First-principles data

formula; space group; theory; ⟨dNN⟩ (Nb site, 7-fold coordination) [angstrom]
ZrNbO4; P21, No. 4; DFT (PBEsol); 2.101
WNb3Si4; Pm, No. 6; DFT (PBE); 2.653